- Ba₂TiPbO₆ in Amm2, #38: TPSS effective mass of electrons 0.51 mₑ
- MgSnBr₆, 2D sheet: DFT-PBE effective mass of electrons 1.10 mₑ
- ordered W₀.₅Mo₀.₅Se₂, 2D sheet, +1.5% uniaxial strain along the shortest lattice vector: DFT-PBEsol effective mass of electrons 0.44 mₑ
- BaSnCl₄ in R3̄m, #166: DFT-PBEsol effective mass of electrons 0.76 mₑ
- WMoS₂Te₂, 2D sheet, +4.8% equibiaxial in-plane strain: DFT-PBEsol effective mass of electrons 0.37 mₑ
- ordered Ge₀.₅Si₀.₅O₂ in P2₁, #4, -0.75% (001) biaxial strain: DFT-PBE effective mass of electrons 0.57 mₑ
- 14H-carborundum in P3m1, #156, +1% (0001) biaxial strain: DFT-PBE effective mass of electrons 0.45 mₑ; vs experiment: unstrained SiC (phase not stated): electron mass = 0.6 m_e (mean value)
- SnGeSeTe in R3m, #160: rVV10 effective mass of electrons 0.26 mₑ
- rock salt lithium chloride in Fm3̄m, #225, +1.6% (110) biaxial strain: DFT-PBE effective mass of electrons 0.47 mₑ
- α-quartz silicon(IV) oxide, at 20 gigapascals: DFT-PBE effective mass of electrons 0.46 mₑ; vs experiment: SiO2 (amorphous): electron mass = 0.5 m_e (film, tunnelling effective mass, thermally grown thin oxide, Fowler-Nordheim tunnelling)
- PbGeF₈ in C2/m, #12: PBE+D3(BJ) effective mass of electrons 0.87 mₑ
- MgPbSSe in R3m: DFT-PBE effective mass of electrons 0.29 mₑ